{"compound": "orthorhombic nickel(II) molybdate (NiMoO₄)", "space_group": "Cmcm", "system": "(110) facet, film thickness 9.4 Å", "method": "HSE06 hybrid DFT", "electron affinity [eV]": 3.3}
{"compound": "rhombohedral Cs₅CuBi₂(101̄0) slab", "space_group": "R3̄m", "system": "film thickness 5.6 Å", "method": "HSEsol", "remark": "doubtful: the k-mesh, or the interpolation on it, may be too coarse", "electron affinity [eV]": 1.4}
{"compound": "PbTi2O5", "space_group": "Pmmn", "system": "(100) surface, 7.4 Å film", "method": "WC", "electron affinity [eV]": 2.8}
{"compound": "rhombohedral NbPo₂H", "space_group": "R3m", "system": "free-standing 2D crystal, number of layers: 1", "method": "r2SCAN+rVV10+SOC", "electron affinity [eV]": 3.4}
{"compound": "TaNbO5", "space_group": "P21/m", "system": "(010) surface, 7.7 Å film", "method": "r2SCAN meta-GGA", "electron affinity [eV]": 3.9}
{"compound": "trigonal CaSn₂Te₃(112̄0) slab", "space_group": "P3̄m1", "system": "film thickness 4.5 Å", "method": "HSE06 hybrid DFT", "electron affinity [eV]": 3.0}
{"compound": "tetragonal bismuth(III) oxychloride", "system": "free-standing 2D crystal, number of layers: 1", "method": "DFT-LDA", "electron affinity [eV]": 5.0}
{"compound": "anti-PbCl2-type dirubidium telluride(010) slab", "system": "film thickness 8.2 Å", "method": "HISS", "electron affinity [eV]": 1.6, "lab value": "Rb2Te (phase not stated): electron affinity 0.5 eV"}
{"compound": "HBiSe2O6", "space_group": "Cmc21", "system": "sheet, 2 layers", "method": "PBEsol+D3(BJ)", "remark": "doubtful", "electron affinity [eV]": 2.9}
{"compound": "tetragonal MgSn₃O₄", "space_group": "I4mm", "system": "free-standing 2D crystal, number of layers: 1", "method": "r2SCAN meta-GGA", "remark": "doubtful", "electron affinity [eV]": 2.3}
{"compound": "rhombohedral nickel(III) fluoride (NiF₃)", "space_group": "R3̄", "system": "(112̄0) facet, film thickness 4.8 Å", "method": "r2SCAN meta-GGA", "electron affinity [eV]": 8.4}
{"compound": "trigonal Zn₆S₅Se(101̄0) slab", "space_group": "P31m", "system": "film thickness 5.7 Å", "method": "DFT-LDA", "electron affinity [eV]": 3.7}
{"compound": "orthorhombic Cd₃S₂Te(010) slab", "space_group": "Fdd2", "system": "film thickness 6.4 Å", "method": "DFT-LDA", "electron affinity [eV]": 4.2}
{"compound": "TlHF₂", "system": "(100)-oriented film, film thickness ~9 Å, plane indexed on the ordered lattice, Br replacing the outermost F atoms", "method": "DFT (PBEsol)", "electron affinity [eV]": 4.7}
{"compound": "monoclinic HgZn₂Se₃(010) slab", "space_group": "Cc", "system": "film thickness 12.3 Å", "method": "r2SCAN+rVV10", "electron affinity [eV]": 4.4}
{"compound": "hexagonal Ca₃STe₂(101̄0) slab", "space_group": "P6₃/mmc", "system": "film thickness 3.7 Å", "method": "DFT (PBEsol)", "electron affinity [eV]": 3.1}
{"compound": "SiSn", "space_group": "C2", "system": "(100) surface, 13.2 Å film, hydrogen-capped", "method": "r2SCAN+rVV10", "electron affinity [eV]": 3.5}
{"compound": "monoclinic KGeF₃(100) slab", "space_group": "P2₁/m", "system": "film thickness 13.5 Å", "method": "r2SCAN meta-GGA", "electron affinity [eV]": 1.4}
{"compound": "tetragonal K₂NaNbSe₄(100) slab", "space_group": "I4̄2m", "system": "film thickness 4.0 Å", "method": "HISS", "electron affinity [eV]": 3.4}
{"compound": "Ca2SiS4", "space_group": "Fddd", "system": "(010) surface, 11.9 Å film", "method": "r2SCAN+D3(BJ)-ATM", "electron affinity [eV]": 3.1}
{"compound": "monoclinic SrAsH(110) slab", "space_group": "P2₁/m", "system": "film thickness 12.6 Å", "method": "DFT (PBEsol)", "electron affinity [eV]": 3.0}
{"compound": "monoclinic KAuCdS₂(010) slab", "space_group": "P2/c", "system": "film thickness 5.3 Å", "method": "DFT (PBEsol)", "electron affinity [eV]": 2.8}
{"compound": "monoclinic Ge₃SSeTe(010) slab", "space_group": "Cm", "system": "film thickness 7.9 Å", "method": "HSEsol", "electron affinity [eV]": 4.0}
{"compound": "BaHfSe3", "space_group": "Cmcm", "system": "(001) surface, 13.0 Å film", "method": "r2SCAN meta-GGA", "electron affinity [eV]": 3.6}
{"compound": "orthorhombic CsRbPb₂Bi₂(010) slab", "space_group": "Imm2", "system": "film thickness 7.0 Å", "method": "N12", "electron affinity [eV]": 2.3}
{"compound": "magnesium dicarbide (MgC₂)", "system": "(110)-oriented film, film thickness ~14 Å", "method": "r2SCAN meta-GGA", "electron affinity [eV]": 4.0}
{"compound": "rhombohedral rubidium bisulfide (RbHS)", "space_group": "R3m", "system": "(112̄0) facet, film thickness 10.3 Å", "method": "DFT (PBEsol)", "remark": "doubtful: this method may have relaxed the cell to another structure than the given one", "electron affinity [eV]": 1.5}
{"compound": "trigonal HgAlSCl(112̄0) slab", "space_group": "P3m1", "system": "film thickness 9.1 Å", "method": "DFT (PBEsol)", "electron affinity [eV]": 3.8}
{"compound": "rhombohedral SnHgS₂(112̄0) slab", "space_group": "R3̄m", "system": "film thickness 7.3 Å", "method": "DFT (PBEsol)", "electron affinity [eV]": 4.4}
{"compound": "monoclinic LaY₂ScO₆(010) slab", "space_group": "Cm", "system": "film thickness 5.6 Å", "method": "r2SCAN+D3(BJ)", "electron affinity [eV]": 1.2}
{"compound": "TiS₂I₂", "system": "Hf at the Ti position (Hf_Ti) in a sheet, substitution level 1/8", "method": "HSE06 hybrid DFT", "electron affinity [eV]": 4.7}
{"compound": "orthorhombic distrontium silicate (Sr₂SiO₄)", "space_group": "Fddd", "system": "(010) facet, film thickness 7.6 Å", "method": "DFT (PBEsol)", "electron affinity [eV]": 2.7}